Simulation summary

Crystal & Symmetry & Functional & Remark & Result \\
\hline
Ga3Pd4Si & #146 & PBEsol & doubtful: it includes the strain energy of another functional's geometry & formation energy per atom -0.7 eV atom⁻¹ \\
Ba2O6PbSn & #123 & PET-OMAD-S (machine-learned potential) & - & volume 15 Å^3/atom \\